DFT results

KBr₂Cl in P2₁/m by r²SCAN+rVV10 → theoretical minimum vertical gap between the valence and conduction bands 2.11 eV
SrReN₃ in R3c by HSE06 → theoretical minimum vertical gap between the valence and conduction bands 1.77 eV, theoretical E_gap with SO coupling 1.18 eV
AcGaO₃ in R3̄c by HSE06 → theoretical minimum vertical gap between the valence and conduction bands 4.98 eV
Ge2TeSe in P21/m by HSE06 → theoretical minimum vertical gap between the valence and conduction bands 1.10 eV
LaAgTi2O6 in Fm-3m by HSE06 → theoretical minimum vertical gap between the valence and conduction bands 3.03 eV
Na₂PbTeO₆ in R3̄ by HSE06 → theoretical minimum vertical gap between the valence and conduction bands 1.92 eV
K₄CaZnO₄ in I222 by HSE06 → theoretical minimum vertical gap between the valence and conduction bands 3.68 eV, ρ_calc 2.94 g/cm^3
InI in Cmcm by HSE06 → theoretical minimum vertical gap between the valence and conduction bands 1.81 eV